At the r²SCAN level, Fe3AlSi2 (P6/mmm, #191) shows a volume of 13 Å³/atom.